DFT results

* aqueous species InF6³⁻, singlet state, octahedral geometry: B3LYP-D4/C-PCM with no outer waters internuclear distance of the In–F bond 2.123 Å
* amorphous In-Ga-Zn-O (In:Ga:Zn = 1:1:2), O atom (bonded to 1 In and 3 Zn; 3.20 Å from the defect) at an O vacancy holding one H (charge +1; as H on metal; the missing O was bonded to 1 Ga and 2 Zn; nearest metals Ga at 1.8 Å, Zn at 2.0 Å, Zn at 2.5 Å, Zn at 3.5 Å and Zn at 3.7 Å): r2SCAN (remark: such values missed their lab check; a learned potential made the glass) nuclear quadrupole coupling constant C_Q of ¹⁷O 1.59 MHz, quadrupolar asymmetry parameter ηQ 0.45
* Al3Ir in P63/mmc, Ir on Al's site, the 2b Al site: RPBE + defect scattering theory (remark: not checked against measurements; the lattice has imaginary phonons in one or more functionals) Tr(Δρ0)/(3c) (c → 0) 96.2 μΩ cm per at.%
* bare C54-TiSi2(001), reaction Ru(tmm)(CO)3 → Ru(tmm)(CO)2* + CO* (Ru(tmm)(CO)3 = tricarbonyl(trimethylenemethane)ruthenium) at a full inhibitor layer of butylphosphonic acid (bound by BuPO3H2 → PC4H10O3* + H*; 3.8 per nm²), less one molecule per cell,, 1.57 nm² cell: r2SCAN+rVV10 (remark: not checked against measurements; a surface atom is drawn up, over an unknown barrier; from a constrained structure, not a true saddle; the slab has a lower form) TS energy relative to separated reactants 0.99 eV, energy barrier with respect to the adsorbed state 1.79 eV, ΔETS = ETS(with inhibitor) − ETS(without inhibitor), best site on each surface 3.38 eV
* wurtzite GaN doped with O (6.25% of anion sites), charge-compensated by cation vacancies (2.08% of cation sites), homogeneous ferroelectric switching via the layered hexagonal (h-BN-like) state, Ga47N45O3 supercell, zero external stress: PBEsol (remark: not checked against measurements) ferroelectric switching energy barrier 429.2 meV per formula unit, end-point energy difference of the switching path (final minus initial) at fixed dopant arrangement -0.1 meV per formula unit
* amorphous SiO2 with 4.1 OH/nm², reaction Ru(tmm)(CO)3 → Ru(tmm)(CO)2* + CO (Ru(tmm)(CO)3 = tricarbonyl(trimethylenemethane)ruthenium) at a full inhibitor layer of 1,2,4-triazole (bound by triazole + OH* → C2H2N3* + H2O; 3.4 per nm²), less one molecule per cell,, surface cell area 1.45 nm²: HSE06-D3(BJ)//r2SCAN+rVV10 (remark: not checked against measurements; one patch of a glass that a learned potential made; the slab has a lower form) TS energy relative to separated reactants 1.29 eV, energy barrier with respect to the adsorbed state 1.99 eV, ΔETS = ETS(with inhibitor) − ETS(without inhibitor), best site on each surface 0.35 eV, energy of the adsorbed products relative to the separated reactants 0.98 eV, energy of the separated products relative to the separated reactants 1.26 eV
* SiCl4 adsorbed on bare InAs(110), coverage 0.64 per nm², intact: r2SCAN+rVV10 (remark: at best metastable, as a reacted form is lower in r2SCAN+rVV10) smallest interatomic distance between non-bonded adsorbate Cl and surface In atoms 3.22 Å, largest Si-Cl bond length change upon adsorption 0.016 Å
* AlN(10-10) with Al-OH and N-H surface groups, one on each top Al and N atom, reaction O-H* + HfCl4 → O-HfCl3* + HCl (first ligand exchange), 0.93 nm² supercell: r2SCAN+rVV10 (remark: this method missed its lab check on barriers; a lower path may exist) activation energy with respect to the adsorbed reactant 1.30 eV, transition state energy with respect to the isolated reactants -1.14 eV
* one titanium atom on free-standing monolayer 1H-TaS2 with oxygen in place of one sulfur of the upper face, transition state for permeation through the layer: rev-vdW-DF2 height above the mid-plane of the sheet -0.27 Å, net Bader charge of Ti 1.47 e, Ti magnetic moment (Hirshfeld) 0.00 Bohr magnetons, total spin magnetic moment 0 Bohr magnetons, distance of closest approach between Ti and O atoms 1.93 Å, distance of closest approach between Ti and S atoms 2.26 Å
* a-Si3N4 with 4.3 NH2/nm² and 4.3 NH/nm², reaction WCl5 → WCl5* (in which the surface's Si-N bond parts), surface cell area 1.16 nm², p = 10 Pa: transition-state theory on optB88-vdW//r2SCAN+rVV10 (remark: r2SCAN+rVV10 missed its lab check on sticking probabilities; includes a surface proton's move; its edge-sharing tetrahedra may be unusually reactive; one patch of a glass that a learned potential made; the slab has a lower form; with estimated vibrations) log10[k(250 °C)/s⁻¹] for the adsorbed precursor state reacting 2.4
* amorphous Al2O3 capacitor with TaN(001) electrodes and 4.8 excess O atoms per nm², Al atom (bonded to 5 O at 1.78 to 1.95 Å; 3.3 Å into the amorphous Al2O3 from the electrode's outer plane) in a stack: r2SCAN ΔSCF (remark: atoms' shifts narrowly missed their lab check; one small model of the interface; the stack has a lower, rebuilt form; the shift's zero is unsure by a few tenths of an eV; the frozen core made Al's shifts 12% off in test molecules) ΔBE(Al 2p) vs. the mean in amorphous Al2O3 at 3–5.5 Å from the metal -0.20 eV
* isolated system of one neutral magnesium atom and one neutral thallium atom, lowest-energy electronic state found: scalar-relativistic r2SCAN HOMO energy at 2 Å -4.01 eV, HOMO energy at 2.2 Å -3.78 eV, HOMO energy at 2.4 Å -3.58 eV, HOMO energy at 2.6 Å -3.41 eV, HOMO energy at 2.8 Å -3.27 eV